Crystal	Space group	System	Functional	Remark	Result	expt.
Co2Ni2Si3Ge5	#8	neutral V_Ge (next to 2 Co, 2 Ge, 2 Ni and 5 Si), 36-atom supercell	r2SCAN+rVV10	-	density of states N(E) averaged over approximately EF ± 0.4 eV 0.309 states/eV per atom	-
VZn2CdGa3	#12	-	LDA	-	computed electronic band gap 0.00 eV	-
BaSr2Cu	#166	(11-20) face, slab thickness = 4.3 Å	r2SCAN	-	density of states N(E) averaged over approximately EF ± 0.2 eV 1.427 states/eV per atom	-
SnSi7	P21/m	Al substituting for Sn, 1 in 8	GFN1-xTB (tight binding)	-	density of states N(E) averaged over approximately EF ± 0.4 eV 0.143 states/eV per atom	-
SrH2S2	P-3m1	sheet, 1 layer	HSEsol	-	electron effective mass 0.52 m_0	-
Mg3AgIn	#221	neutral V_Mg (14-fold site), 30-atom supercell	TM	-	density of states N(E) averaged over approximately EF ± 0.4 eV 0.344 states/eV per atom	-
ullmannite-type IrSbSe	#198	(001) face, slab thickness = 6.2 Å	r2SCAN	-	conduction band minimum below the vacuum level 4.50 eV	-
Ce2Ru2Al	#64	(110) face, slab thickness = 10.1 Å	HSEsol	doubtful: it includes the strain energy of another functional's geometry	surface energy γ 1.14 J m-2	-
Yb2PdIr3	#166	-	HSE06	doubtful: it includes the strain energy of another functional's geometry	mixing energy relative to YbIr2 and YbPd2 in the Fd-3m structure 20.34 meV per atom	-
Ti4N3	#166	(11-20) face, slab thickness = 5.9 Å	HSE06	doubtful: it includes the strain energy of another functional's geometry	surface energy γ 2.91 J m-2	-
Cr3GaHfSe8	#160	neutral V_Cr, vs. pure elements, 26 atoms/cell	r2SCAN+rVV10	doubtful: it includes the strain energy of another functional's geometry	formation energy E_f 4.10 eV	-
PbF3	#225	(001) face, slab thickness = 4.5 Å	PBEsol	-	surface energy γ 0.24 J m-2	-
AgIn2PSe2	#119	(100) face, slab thickness = 8.4 Å	r2SCAN	-	conduction band minimum below the vacuum level 4.58 eV	-
B27 FeB	-	(001) face, slab thickness = 4.0 Å	LDA	-	vacuum work function 4.95 eV	FeB (Pnma): work function 3.6 eV
TaWN2	#36	(010) face, slab thickness = 8.7 Å	r2SCAN	-	vacuum work function 4.58 eV	-
Cu13Zn3	P-6m2	Cd substituting for Zn (site 2 of 2), 1 in 9	r2SCAN	-	unit cell dimension a 5.129 Å; length of lattice vector c 8.373 Å; ⟨d⟩ from the doped site to its 12 NNs 2.630 Å; atomic volume change ΔΩ/Ω0 1.182 %	-